Computed values

With Boltzmann equation in the hybrid HSE06, with Al's mass set to 69.7, we obtain for Al₃Ga₄Ge₁₄P₇ [Pmm2] (temperature: 300, mass of: Al, mass: 69.7) an orientationally averaged κ_ph at T = 300 K from the BTE with HSE06 force constants and an artificial mass for one element of 34.89 W m⁻¹ K⁻¹, a largest eigenvalue of the κ_l tensor at 300 K (Peierls–Boltzmann equation, HSE06, mass of one species rescaled) of 42.64 W m⁻¹ K⁻¹, a lattice thermal conductivity along the least conductive direction at 300 K (BTE, HSE06, atomic mass of one element changed) of 27.82 W m⁻¹ K⁻¹, a κ_L,max/κ_L,min at 300 K (HSE06 phonon BTE, mass of one element altered) of 1.53, an isotopically pure κ_lat at 300 K (orientational average, phonon BTE, HSE06, mass substitution on one element) of 37.97 W m⁻¹ K⁻¹ and a phonon ⟨Γ/ω⟩ at 300 K (HSE06, BTE, modified mass for one element) of 0.55 %.
With Boltzmann equation in the hybrid HSE06, with Ga's mass set to 27, we obtain for ScGa(BO3)2 [R-3] (temperature: 300, mass of: Ga, mass: 27.0) an orientationally averaged κ_ph at T = 300 K from the BTE with HSE06 force constants and an artificial mass for one element of 18.55 W m⁻¹ K⁻¹, a largest eigenvalue of the κ_l tensor at 300 K (Peierls–Boltzmann equation, HSE06, mass of one species rescaled) of 18.97 W m⁻¹ K⁻¹, a lattice thermal conductivity along the least conductive direction at 300 K (BTE, HSE06, atomic mass of one element changed) of 17.70 W m⁻¹ K⁻¹, a κ_L,max/κ_L,min at 300 K (HSE06 phonon BTE, mass of one element altered) of 1.07, an isotopically pure κ_lat at 300 K (orientational average, phonon BTE, HSE06, mass substitution on one element) of 18.73 W m⁻¹ K⁻¹ and a phonon ⟨Γ/ω⟩ at 300 K (HSE06, BTE, modified mass for one element) of 0.96 %.
Calculations on Ge₄Hf₄O₂₀PbSr₃ [P2] (temperature: 300, mass of: Pb, mass: 137.3) with Boltzmann equation in the hybrid HSE06, with Pb's mass set to 137.3 yield an orientationally averaged κ_ph at T = 300 K from the BTE with HSE06 force constants and an artificial mass for one element of 1.63 W m⁻¹ K⁻¹, an isotopically pure κ_lat at 300 K (orientational average, phonon BTE, HSE06, mass substitution on one element) of 1.63 W m⁻¹ K⁻¹, a phonon ⟨Γ/ω⟩ at 300 K (HSE06, BTE, modified mass for one element) of 3.97 %, a coherence fraction κ_C/κ_L at 300 K (HSE06 phonon BTE, one element's mass changed) of 34.33 %, a HSE06-BTE ratio of four-phonon to total scattering for heat-conducting modes at T = 300 K, with the mass of one atomic species altered of 14.5 % and a phonon mean free path at 50% cumulative lattice thermal conductivity at 300 K (BTE, HSE06, one element's mass changed) of 4.5 nm.
With Boltzmann equation in the hybrid HSE06, with Li's mass set to 1, we obtain for Nowotny–Juza lithium zinc phosphide (temperature: 300, mass of: Li, mass: 1.0) an orientationally averaged κ_ph at T = 300 K from the BTE with HSE06 force constants and an artificial mass for one element of 13.12 W m⁻¹ K⁻¹, a largest eigenvalue of the κ_l tensor at 300 K (Peierls–Boltzmann equation, HSE06, mass of one species rescaled) of 13.12 W m⁻¹ K⁻¹, a lattice thermal conductivity along the least conductive direction at 300 K (BTE, HSE06, atomic mass of one element changed) of 13.12 W m⁻¹ K⁻¹, a κ_L,max/κ_L,min at 300 K (HSE06 phonon BTE, mass of one element altered) of 1.00, an isotopically pure κ_lat at 300 K (orientational average, phonon BTE, HSE06, mass substitution on one element) of 13.98 W m⁻¹ K⁻¹ and a phonon ⟨Γ/ω⟩ at 300 K (HSE06, BTE, modified mass for one element) of 2.10 %.
Calculations on boron subphosphide [R3̄m] (temperature: 300, grain: 2, mass of: P, mass: 10.8) with Boltzmann equation in the hybrid HSE06, with P's mass set to 10.8 yield an orientationally averaged κ_ph at T = 300 K from the BTE with HSE06 force constants and an artificial mass for one element of 221.72 W m⁻¹ K⁻¹, a largest eigenvalue of the κ_l tensor at 300 K (Peierls–Boltzmann equation, HSE06, mass of one species rescaled) of 222.83 W m⁻¹ K⁻¹, a lattice thermal conductivity along the least conductive direction at 300 K (BTE, HSE06, atomic mass of one element changed) of 219.49 W m⁻¹ K⁻¹, a κ_L,max/κ_L,min at 300 K (HSE06 phonon BTE, mass of one element altered) of 1.02, an isotopically pure κ_lat at 300 K (orientational average, phonon BTE, HSE06, mass substitution on one element) of 271.16 W m⁻¹ K⁻¹ and a phonon ⟨Γ/ω⟩ at 300 K (HSE06, BTE, modified mass for one element) of 0.11 %.
With Boltzmann equation in the hybrid HSE06, with Pt's mass set to 55, we obtain for O₆Pt₂Sn [C2/m] (temperature: 300, mass of: Pt, mass: 55.0) an orientationally averaged κ_ph at T = 300 K from the BTE with HSE06 force constants and an artificial mass for one element of 54.37 W m⁻¹ K⁻¹, a largest eigenvalue of the κ_l tensor at 300 K (Peierls–Boltzmann equation, HSE06, mass of one species rescaled) of 97.87 W m⁻¹ K⁻¹, a lattice thermal conductivity along the least conductive direction at 300 K (BTE, HSE06, atomic mass of one element changed) of 22.50 W m⁻¹ K⁻¹, a κ_L,max/κ_L,min at 300 K (HSE06 phonon BTE, mass of one element altered) of 4.35, an isotopically pure κ_lat at 300 K (orientational average, phonon BTE, HSE06, mass substitution on one element) of 55.94 W m⁻¹ K⁻¹ and a phonon ⟨Γ/ω⟩ at 300 K (HSE06, BTE, modified mass for one element) of 0.40 %.
With Boltzmann equation in the hybrid HSE06, with Ga's mass set to 27, we obtain for calcite-type gallium borate (temperature: 300, mass of: Ga, mass: 27.0) an orientationally averaged κ_ph at T = 300 K from the BTE with HSE06 force constants and an artificial mass for one element of 25.90 W m⁻¹ K⁻¹, a largest eigenvalue of the κ_l tensor at 300 K (Peierls–Boltzmann equation, HSE06, mass of one species rescaled) of 26.20 W m⁻¹ K⁻¹, a lattice thermal conductivity along the least conductive direction at 300 K (BTE, HSE06, atomic mass of one element changed) of 25.76 W m⁻¹ K⁻¹, a κ_L,max/κ_L,min at 300 K (HSE06 phonon BTE, mass of one element altered) of 1.02, an isotopically pure κ_lat at 300 K (orientational average, phonon BTE, HSE06, mass substitution on one element) of 26.35 W m⁻¹ K⁻¹ and a phonon ⟨Γ/ω⟩ at 300 K (HSE06, BTE, modified mass for one element) of 0.83 %.
Calculations on Ba2AlTaO6 [Fm-3m] (temperature: 300, mass of: Ba, mass: 87.6) with Boltzmann equation in the hybrid HSE06, with Ba's mass set to 87.6 yield an orientationally averaged κ_ph at T = 300 K from the BTE with HSE06 force constants and an artificial mass for one element of 7.47 W m⁻¹ K⁻¹, a largest eigenvalue of the κ_l tensor at 300 K (Peierls–Boltzmann equation, HSE06, mass of one species rescaled) of 7.47 W m⁻¹ K⁻¹, a lattice thermal conductivity along the least conductive direction at 300 K (BTE, HSE06, atomic mass of one element changed) of 7.47 W m⁻¹ K⁻¹, a κ_L,max/κ_L,min at 300 K (HSE06 phonon BTE, mass of one element altered) of 1.00, an isotopically pure κ_lat at 300 K (orientational average, phonon BTE, HSE06, mass substitution on one element) of 7.49 W m⁻¹ K⁻¹ and a phonon ⟨Γ/ω⟩ at 300 K (HSE06, BTE, modified mass for one element) of 1.94 %.
With Boltzmann equation in the hybrid HSE06, with Pt's mass set to 106.4, we obtain for CuPtO2 [Pmna] (temperature: 300, mass of: Pt, mass: 106.4) (remark: without scattering by spins) an orientationally averaged κ_ph at T = 300 K from the BTE with HSE06 force constants and an artificial mass for one element of 65.90 W m⁻¹ K⁻¹, a largest eigenvalue of the κ_l tensor at 300 K (Peierls–Boltzmann equation, HSE06, mass of one species rescaled) of 69.42 W m⁻¹ K⁻¹, a lattice thermal conductivity along the least conductive direction at 300 K (BTE, HSE06, atomic mass of one element changed) of 61.81 W m⁻¹ K⁻¹, a κ_L,max/κ_L,min at 300 K (HSE06 phonon BTE, mass of one element altered) of 1.12, an isotopically pure κ_lat at 300 K (orientational average, phonon BTE, HSE06, mass substitution on one element) of 67.63 W m⁻¹ K⁻¹ and an a-axis lattice thermal conductivity at 300 K (BTE, HSE06, atomic mass of one element modified) of 66.47 W m⁻¹ K⁻¹.
With Boltzmann equation in the hybrid HSE06, with Sc's mass set to 69.7, we obtain for GaO₃Sc [C2/m] (temperature: 300, mass of: Sc, mass: 69.7) an orientationally averaged κ_ph at T = 300 K from the BTE with HSE06 force constants and an artificial mass for one element of 21.74 W m⁻¹ K⁻¹, a largest eigenvalue of the κ_l tensor at 300 K (Peierls–Boltzmann equation, HSE06, mass of one species rescaled) of 31.74 W m⁻¹ K⁻¹, a lattice thermal conductivity along the least conductive direction at 300 K (BTE, HSE06, atomic mass of one element changed) of 15.18 W m⁻¹ K⁻¹, a κ_L,max/κ_L,min at 300 K (HSE06 phonon BTE, mass of one element altered) of 2.09, an isotopically pure κ_lat at 300 K (orientational average, phonon BTE, HSE06, mass substitution on one element) of 21.89 W m⁻¹ K⁻¹ and a phonon ⟨Γ/ω⟩ at 300 K (HSE06, BTE, modified mass for one element) of 1.08 %.
Calculations on Ge₂O₆Ti [P4₂/mnm] (temperature: 300, grain: 20, mass of: Ge, mass: 47.9) with Boltzmann equation in the hybrid HSE06, with Ge's mass set to 47.9 yield an orientationally averaged κ_ph at T = 300 K from the BTE with HSE06 force constants and an artificial mass for one element of 19.43 W m⁻¹ K⁻¹, a largest eigenvalue of the κ_l tensor at 300 K (Peierls–Boltzmann equation, HSE06, mass of one species rescaled) of 23.73 W m⁻¹ K⁻¹, a lattice thermal conductivity along the least conductive direction at 300 K (BTE, HSE06, atomic mass of one element changed) of 17.28 W m⁻¹ K⁻¹, a κ_L,max/κ_L,min at 300 K (HSE06 phonon BTE, mass of one element altered) of 1.37, an isotopically pure κ_lat at 300 K (orientational average, phonon BTE, HSE06, mass substitution on one element) of 19.87 W m⁻¹ K⁻¹ and a phonon ⟨Γ/ω⟩ at 300 K (HSE06, BTE, modified mass for one element) of 1.57 %.